{"formula": "an isolated pair of neutral Sr and Pt atoms", "case": "lowest electronic state found, relative to the separate atoms", "xc": "scalar-relativistic LDA", "remark": "not checked against measurements; lacks spin-orbit coupling, which matters here", "two-body interaction energy at 1.1 Å separation [eV]": 143.8, "two-body interaction energy at 1.2 Å separation [eV]": 88.76, "two-body interaction energy at 1.3 Å separation [eV]": 54.32, "two-body interaction energy at 1.4 Å separation [eV]": 32.41, "two-body interaction energy at 1.5 Å separation [eV]": 18.40, "two-body interaction energy at 1.6 Å separation [eV]": 9.440}
{"formula": "Ba–Hf pair (neutral atoms, isolated)", "case": "lowest electronic state found, relative to the separated-atom limit", "xc": "scalar-relativistic MP2", "remark": "not checked against measurements; lacks spin-orbit coupling, which matters here", "two-body interaction energy at 1.8 Å separation [eV]": 12.34, "two-body interaction energy at 2 Å separation [eV]": 4.888, "two-body interaction energy at 2.2 Å separation [eV]": 2.069, "two-body interaction energy at 2.4 Å separation [eV]": 0.938, "two-body interaction energy at 2.6 Å separation [eV]": 0.249}
{"formula": "S–Ga pair (neutral atoms, isolated)", "case": "lowest electronic state found, relative to the separated-atom limit", "xc": "scalar-relativistic PBE0", "remark": "not checked against measurements", "two-body interaction energy at 1.8 Å separation [eV]": -2.691, "two-body interaction energy at 2 Å separation [eV]": -3.614}
{"formula": "H–Na pair (neutral atoms, isolated)", "case": "lowest electronic state found, relative to the separated-atom limit", "xc": "scalar-relativistic MP2", "remark": "not checked against measurements", "two-body interaction energy at 0.05 Å separation [eV]": 2338.4, "two-body interaction energy at 0.07 Å separation [eV]": 1510.4, "two-body interaction energy at 0.1 Å separation [eV]": 919.7, "two-body interaction energy at 0.125 Å separation [eV]": 656.7, "two-body interaction energy at 0.15 Å separation [eV]": 487.8, "two-body interaction energy at 0.2 Å separation [eV]": 289.0}
{"formula": "an isolated pair of neutral Fe and Hf atoms", "case": "lowest electronic state found, relative to the separate atoms", "xc": "scalar-relativistic Hartree-Fock", "remark": "not checked against measurements; lacks spin-orbit coupling, which matters here", "two-body interaction energy at 1.6 Å separation [eV]": 10.33, "two-body interaction energy at 1.8 Å separation [eV]": 5.807}
{"formula": "Ne–La pair (neutral atoms, isolated)", "case": "lowest electronic state found, relative to the separated-atom limit", "xc": "scalar-relativistic CCSD(T)", "remark": "not checked against measurements", "two-body interaction energy at 0.5 Å separation [eV]": 1056.4, "two-body interaction energy at 0.6 Å separation [eV]": 620.3, "two-body interaction energy at 0.7 Å separation [eV]": 378.9, "two-body interaction energy at 0.8 Å separation [eV]": 229.6, "two-body interaction energy at 0.9 Å separation [eV]": 140.9, "two-body interaction energy at 1 Å separation [eV]": 89.21}
{"formula": "an isolated pair of neutral H and Sn atoms", "case": "lowest electronic state found, relative to the separate atoms", "xc": "scalar-relativistic LDA", "remark": "not checked against measurements", "two-body interaction energy at 1.2 Å separation [eV]": 1.258, "two-body interaction energy at 1.3 Å separation [eV]": -0.585, "two-body interaction energy at 1.4 Å separation [eV]": -1.751}
{"formula": "an isolated pair of neutral P and Nb atoms", "case": "lowest electronic state found, relative to the separate atoms", "xc": "scalar-relativistic PBE0", "remark": "not checked against measurements", "two-body interaction energy at 1.8 Å separation [eV]": -1.518, "two-body interaction energy at 2 Å separation [eV]": -3.428}
{"formula": "an isolated pair of neutral C and Cr atoms", "case": "lowest electronic state found, relative to the separate atoms", "xc": "scalar-relativistic r2SCAN", "remark": "not checked against measurements", "two-body interaction energy at 1.4 Å separation [eV]": -2.028}
{"formula": "Fe–Zr pair (neutral atoms, isolated)", "case": "lowest electronic state found, relative to the separated-atom limit", "xc": "scalar-relativistic ωB97M-V", "remark": "not checked against measurements", "two-body interaction energy at 0.25 Å separation [eV]": 10590.5, "two-body interaction energy at 0.3 Å separation [eV]": 6957.8, "two-body interaction energy at 0.35 Å separation [eV]": 4622.8, "two-body interaction energy at 0.4 Å separation [eV]": 3213.4, "two-body interaction energy at 0.45 Å separation [eV]": 2305.2, "two-body interaction energy at 0.5 Å separation [eV]": 1682.0}
{"formula": "As–Bi pair (neutral atoms, isolated)", "case": "lowest electronic state found, relative to the separated-atom limit", "xc": "scalar-relativistic LDA", "remark": "not checked against measurements", "two-body interaction energy at 0.8 Å separation [eV]": 613.4, "two-body interaction energy at 0.9 Å separation [eV]": 375.6, "two-body interaction energy at 1 Å separation [eV]": 232.7}
{"formula": "I–Lu pair (neutral atoms, isolated)", "case": "lowest electronic state found, relative to the separated-atom limit", "xc": "scalar-relativistic r2SCAN", "remark": "not checked against measurements", "two-body interaction energy at 0.9 Å separation [eV]": 450.9, "two-body interaction energy at 1 Å separation [eV]": 290.8, "two-body interaction energy at 1.1 Å separation [eV]": 191.8, "two-body interaction energy at 1.2 Å separation [eV]": 127.7, "two-body interaction energy at 1.3 Å separation [eV]": 85.94, "two-body interaction energy at 1.4 Å separation [eV]": 58.80}
{"formula": "H–Ru pair (neutral atoms, isolated)", "case": "lowest electronic state found, relative to the separated-atom limit", "xc": "scalar-relativistic LDA", "remark": "not checked against measurements", "two-body interaction energy at 0.05 Å separation [eV]": 8339.1, "two-body interaction energy at 0.07 Å separation [eV]": 5215.2, "two-body interaction energy at 0.1 Å separation [eV]": 3045.6, "two-body interaction energy at 0.125 Å separation [eV]": 2108.6, "two-body interaction energy at 0.15 Å separation [eV]": 1529.2, "two-body interaction energy at 0.2 Å separation [eV]": 894.1}
{"formula": "Ca–Hf pair (neutral atoms, isolated)", "case": "lowest electronic state found, relative to the separated-atom limit", "xc": "scalar-relativistic PBE0", "remark": "not checked against measurements; lacks spin-orbit coupling, which matters here", "two-body interaction energy at 1.6 Å separation [eV]": 12.44, "two-body interaction energy at 1.8 Å separation [eV]": 5.802, "two-body interaction energy at 2 Å separation [eV]": 2.722, "two-body interaction energy at 2.2 Å separation [eV]": 1.356, "two-body interaction energy at 2.4 Å separation [eV]": 0.497, "two-body interaction energy at 2.6 Å separation [eV]": -0.069}
{"formula": "an isolated pair of neutral Ru and Rh atoms", "case": "lowest electronic state found, relative to the separate atoms", "xc": "scalar-relativistic r2SCAN", "remark": "not checked against measurements", "two-body interaction energy at 0.3 Å separation [eV]": 11565.9, "two-body interaction energy at 0.35 Å separation [eV]": 7953.6, "two-body interaction energy at 0.4 Å separation [eV]": 5471.6, "two-body interaction energy at 0.45 Å separation [eV]": 3874.9, "two-body interaction energy at 0.5 Å separation [eV]": 2838.9, "two-body interaction energy at 0.6 Å separation [eV]": 1619.2}
{"formula": "Cr–Pb pair (neutral atoms, isolated)", "case": "lowest electronic state found, relative to the separated-atom limit", "xc": "scalar-relativistic PBE0", "remark": "not checked against measurements; lacks spin-orbit coupling, which matters here", "two-body interaction energy at 1.6 Å separation [eV]": 16.44, "two-body interaction energy at 1.8 Å separation [eV]": 6.598, "two-body interaction energy at 2 Å separation [eV]": 2.217, "two-body interaction energy at 2.2 Å separation [eV]": 0.326, "two-body interaction energy at 2.4 Å separation [eV]": -0.690}